DFT results

| compound | space group | system | functional | remark | result |
|---|---|---|---|---|---|
| Hf2CSi | P63/mmc | - | r2SCAN | - | unit cell dimension a 3.270 angstrom; lattice parameter c 13.35 angstrom; density ρ 10.67 g/cm³; average nearest-neighbor distance 2.406 angstrom; shortest nearest-neighbor distance 2.275 angstrom |
| LaAlTa2O8 | Cm | - | r2SCAN | - | unit cell dimension a 15.03 angstrom; b 3.863 angstrom; lattice parameter c 5.665 angstrom; lattice angle β of the conventional cell 101.0 degrees |
| gallium monosulfide (GaS) | R-3m | iron substituting for sulfur (Fe_S), 1 out of 26 | r2SCAN+rVV10 | - | unit cell dimension a 3.589 angstrom; lattice parameter c 22.62 angstrom; average nearest-neighbor distance at the 3-coordinate dopant site 2.494 angstrom; ΔV/V (per-atom volumes) -2.740 % |
| KNaPH | P3m1 | - | r2SCAN | - | unit cell dimension a 4.966 angstrom; lattice parameter c 4.319 angstrom |
| Ti2FeIr | P4/mmm | - | PBEsol | - | unit cell dimension a 2.982 angstrom; lattice parameter c 6.109 angstrom; density ρ 10.51 g/cm³; average nearest-neighbor distance 2.576 angstrom; shortest nearest-neighbor distance 2.546 angstrom |
| La2Cu2O5 | Pbam | vanadium substituting for lanthanum, 1 out of 8 | r2SCAN | - | unit cell dimension a 5.632 angstrom; b 10.51 angstrom; lattice parameter c 3.792 angstrom; ΔV/V (per-atom volumes) 0.897 % |
| BiAsSe3 | - | 2D sheet | PBEsol | - | unit cell dimension a 3.920 angstrom; separation of the outermost nuclei along the surface normal 6.720 angstrom |
| Ag2CuSn | Pm | gold substituting for copper (Au_Cu) (next to 6 Ag, 2 Cu and 4 Sn), doped with 12.5% gold | r2SCAN | - | unit cell dimension a 5.834 angstrom; b 4.669 angstrom; lattice parameter c 10.30 angstrom; average nearest-neighbor distance at the 12-coordinate dopant site 2.924 angstrom; ΔV/V (per-atom volumes) 1.130 % |
| ZrSnSe4 | - | 2D sheet | r2SCAN | - | unit cell dimension a 6.623 angstrom; b 7.727 angstrom; separation of the outermost nuclei along the surface normal 3.173 angstrom |
| MgCuP | P4/nmm | silicon substituting for phosphorus (Si_P), doped with 25% silicon | r2SCAN | - | unit cell dimension a 3.844 angstrom; lattice parameter c 6.154 angstrom; average nearest-neighbor distance at the 9-coordinate dopant site 2.601 angstrom; ΔV/V (per-atom volumes) 1.303 % |
| NbVMo2B4 | Amm2 | carbon substituting for boron (C_B) (site 1 of 3), 1 out of 12 | r2SCAN | - | unit cell dimension a 6.137 angstrom; b 3.167 angstrom; lattice parameter c 8.395 angstrom; average nearest-neighbor distance at the 2-coordinate dopant site 1.895 angstrom; ΔV/V (per-atom volumes) -0.623 % |
| calcium monoaluminate (CaAl2O4) | P21/m | bromine substituting for oxygen (Br_O) (site 3 of 4), 1 out of 16 | HSE06 | - | unit cell dimension a 5.681 angstrom; b 3.801 angstrom; lattice parameter c 7.410 angstrom; average nearest-neighbor distance at the 2-coordinate dopant site 2.466 angstrom; ΔV/V (per-atom volumes) 8.216 % |
| Li5RuO4 | C2/m | - | HSE06 | - | unit cell dimension a 4.693 angstrom; b 9.370 angstrom; lattice parameter c 4.699 angstrom; density ρ 3.313 g/cm³; average nearest-neighbor distance 1.959 angstrom; lattice angle β of the conventional cell 104.2 degrees |
| Sr3InO | Pm-3m | Ga substituting for In, 1 in 8 | r2SCAN | - | unit cell dimension a 5.194 angstrom; average nearest-neighbor distance at the 12-coordinate dopant site 3.649 angstrom; ΔV/V (per-atom volumes) -0.548 % |
| Cu3Sn | P63/mmc | Pt substituting for Cu, 8.33% Pt | r2SCAN | - | unit cell dimension a 5.527 angstrom; lattice parameter c 4.321 angstrom; average nearest-neighbor distance at the 12-coordinate dopant site 2.739 angstrom; ΔV/V (per-atom volumes) 1.723 % |
| Fe3Ge | Fm-3m | Bi substituting for Ge, 1 in 8 | PBEsol | - | unit cell dimension a 5.683 angstrom; average nearest-neighbor distance at the 8-coordinate dopant site 2.559 angstrom; ΔV/V (per-atom volumes) 2.723 % |
| GaAl6P4As3 | Imm2 | - | r2SCAN | - | unit cell dimension a 3.933 angstrom; b 27.54 angstrom; lattice parameter c 5.557 angstrom |
| Ta2Nb2MoSe10 | Cm | bismuth substituting for selenium (Bi_Se) (site 8 of 10), 1 out of 30 | r2SCAN+D3(BJ) | - | unit cell dimension a 5.907 angstrom; b 3.411 angstrom; lattice parameter c 32.39 angstrom; average nearest-neighbor distance at the 3-coordinate dopant site 3.097 angstrom; ΔV/V (per-atom volumes) 0.057 % |
| trirutile Ta2VO6 | - | copper substituting for tantalum (Cu_Ta), 1 out of 8 | r2SCAN | not the ground state | unit cell dimension a 4.709 angstrom; lattice parameter c 9.147 angstrom; average nearest-neighbor distance at the 6-coordinate dopant site 2.136 angstrom; ΔV/V (per-atom volumes) -2.240 % |
| MgSc2Sn | P4/mmm | - | r2SCAN | - | unit cell dimension a 4.532 angstrom; lattice parameter c 4.322 angstrom |
| In4PAs2Sb | P1 | - | r2SCAN | - | unit cell dimension a 4.358 angstrom; b 7.557 angstrom; lattice parameter c 7.568 angstrom |
| monoclinic CaGe2O5 | - | magnesium substituting for germanium (Mg_Ge) (4-fold site), doped with 25% magnesium | r2SCAN | - | unit cell dimension a 6.740 angstrom; b 8.945 angstrom; lattice parameter c 7.180 angstrom; average nearest-neighbor distance at the 4-coordinate dopant site 1.904 angstrom; ΔV/V (per-atom volumes) 5.806 % |
| InBiTe | Pnma | - | r2SCAN | - | unit cell dimension a 17.43 angstrom; b 4.431 angstrom; lattice parameter c 5.607 angstrom |
| La5Ag | P4/mmm | Cu substituting for Ag, 1 in 4 | r2SCAN | - | unit cell dimension a 3.803 angstrom; lattice parameter c 13.88 angstrom; average nearest-neighbor distance at the 8-coordinate dopant site 3.199 angstrom; ΔV/V (per-atom volumes) -0.686 % |